DFT results

Calculations on La3Ni4Ga2 (space group C2/m) with r2SCAN+rVV10 yield a shear modulus G of 22 GPa and a modulus of elasticity of 62 GPa.